{"compound": "PmHO", "space_group": "R-3m", "method": "HSE06", "remark": "4f levels left out", "calculated least direct gap [eV]": 4.74}
{"compound": "CsTaO2Br2", "space_group": "P-62m", "method": "r2SCAN+rVV10", "calculated least direct gap [eV]": 2.63}
{"compound": "K2CuVS4", "space_group": "Fddd", "method": "PBE", "calculated least direct gap [eV]": 1.23}
{"compound": "HfCuPO", "space_group": "P4/nmm", "method": "HSE06", "calculated least direct gap [eV]": 0.99, "density [g/cm³]": 9.21, "energy above competing phases [meV/atom]": 107}
{"compound": "Ba2GdWO6", "space_group": "Fm-3m", "method": "HSE06", "calculated least direct gap [eV]": 1.10}
{"compound": "NaInTe2", "space_group": "I4/mcm", "method": "HSEsol", "calculated least direct gap [eV]": 1.54, "calculated band gap with spin-orbit coupling [eV]": 1.24, "density [g/cm³]": 5.39, "energy above competing phases [meV/atom]": -23}
{"compound": "La2SnTe4", "space_group": "I-42d", "method": "HSE06", "calculated least direct gap [eV]": 1.69}
{"compound": "Gd8O5N4H2", "space_group": "R3m", "method": "r2SCAN", "calculated least direct gap [eV]": 1.66}
{"compound": "spinel MgV2O4", "space_group": "Fd-3m", "method": "HSE06", "calculated least direct gap [eV]": 2.64}
{"compound": "K2B2S3O13", "space_group": "R32", "method": "HSE06", "calculated least direct gap [eV]": 7.53}
{"compound": "calcite-type nickel carbonate", "method": "PBE", "calculated least direct gap [eV]": 1.69}
{"compound": "BaAl2TiO6", "space_group": "C2/m", "method": "HSE06", "calculated least direct gap [eV]": 4.98}
{"compound": "Mg3B2N4", "space_group": "P2/c", "method": "HSE06", "calculated least direct gap [eV]": 4.15}
{"compound": "SrAcCuSe3", "space_group": "Cmcm", "method": "HSE06", "calculated least direct gap [eV]": 2.56, "density [g/cm³]": 6.05, "energy above competing phases [meV/atom]": 30}
{"compound": "NaGaBr2F2", "space_group": "Cmcm", "method": "HSE06", "calculated least direct gap [eV]": 4.37}
{"compound": "CaAu2O4", "space_group": "I41/a", "method": "HSE06", "calculated least direct gap [eV]": 3.36}
{"compound": "KPbSb", "space_group": "P63mc", "method": "HSE06", "calculated least direct gap [eV]": 0.82}
{"compound": "CsUO3Cl", "space_group": "P21/m", "method": "PBE", "calculated least direct gap [eV]": 1.79}
{"compound": "AlMoO(PO4)2", "space_group": "P4/ncc", "method": "r2SCAN+U", "calculated least direct gap [eV]": 3.14}
{"compound": "SrSnF4", "space_group": "P4/nmm", "method": "HSE06", "calculated least direct gap [eV]": 4.54}
{"compound": "NaLaAu4O8", "space_group": "I-4", "method": "HSE06", "calculated least direct gap [eV]": 3.25}
{"compound": "Mg2CdF6", "space_group": "R-3", "method": "HSE06", "calculated least direct gap [eV]": 7.03}
{"compound": "DyAsTe", "space_group": "Pnma", "method": "HSE06", "remark": "4f levels left out", "calculated least direct gap [eV]": 0.55}
{"compound": "(S4)(AsF6)2", "space_group": "C2/m", "method": "HSE06", "calculated least direct gap [eV]": 3.57}